First-principles data

1. O8 Sr6 Ti1 (#225), K substituting for Sr, substitution level 1/12: r2SCAN (remark: doubtful) net spin magnetisation per cell 0.999 μB
2. La3 Ni1 Si3 (#44), (010) slab, 8.7 Å thick: LDA electronic density of states near the Fermi level (within about 0.2 eV) 1.014 states/eV per atom
3. Pt5 W1 (#155), neutral Pt vacancy (next to 10 Pt and 2 W), 24 atoms/cell: SOGGA electronic density of states near the Fermi level (within about 0.4 eV) 0.828 states/eV per atom
4. Au9 Sn1 (#12), (010) slab, 6.2 Å thick: PBEsol work function φ 5.02 eV
5. Al1 Cu2 Hf1 (#194): HSE03 calculated bandgap 0.00 eV
6. Cd4 Mg3 S6 Se1 (#8): vdW-DF2 calculated largest eigenvalue gap in the neighborhood of the Fermi level 1.442 eV, calculated highest occupied to lowest unoccupied eigenvalue gap 1.442 eV
7. Co2 Mo2 Ru3 (#156): BLYP (remark: doubtful) electronic density of states near the Fermi level (within about 0.4 eV) 1.075 states/eV per atom, spin polarisation of the electronic states near the Fermi level -3.34 %, highest spin moment of any atom 1.454 μB
8. SrCa3O4 (Pm-3m), Rb substituting for Sr, 1 in 8: PBEsol net spin magnetisation per cell 1 μB, highest spin moment of any atom 0.151 μB
9. Ba2 Cu1 Ni1 (#160), neutral Ba vacancy (site 2 of 2), pure-element reservoirs, 28-atom supercell: HSE06 (remark: doubtful: it includes the strain energy of another functional's geometry) E_f 1.65 eV
10. In5 Ni2 Zr1 (#12), Fe substituting for Ni, substitution level 1/8: r2SCAN a-axis lattice constant 6.143 Å, unit-cell parameter b 6.142 Å, unit-cell parameter c 8.533 Å, average of the 12 shortest interatomic distances from the doping site 2.851 Å, relative change in mean atomic volume 0.528 %
11. SrCaBi2O6 (R3): MACE-MPA-0 (machine-learned potential) (remark: doubtful: this method may have relaxed the cell to another structure than the given one) formation energy -1.99 eV per atom
12. cubic SrTiO3 (Pm-3m), W substituting for Ti, 1 in 8: TM (remark: doubtful: the moment doesn't fit the electron count, so bands are partly filled on this k-mesh) net spin magnetisation per cell 1.148 μB, highest spin moment of any atom 0.310 μB
13. Nb1 Ni1 P2 (#194): HSE12 calculated bandgap 0.00 eV
14. Co1 Ni1 Ru2 (#166), (11-20) slab, 7.8 Å thick: PBEsol surface energy per unit area 2.97 J m⁻²
15. B1 Ba1 Li1 O3 (#14), Mn substituting for Li, substitution level 1/4: HSE06 calculated largest eigenvalue gap in the neighborhood of the Fermi level 1.919 eV, calculated highest occupied to lowest unoccupied eigenvalue gap 1.751 eV, net spin magnetisation per cell 4 μB, highest spin moment of any atom 3.997 μB
16. Al6 As4 Ga1 P3 (#12), Mg substituting for Al (next to 5 As and 1 P), substitution level 1/18: r2SCAN (remark: doubtful: it includes the strain energy of another functional's geometry) substitution energy -0.37 eV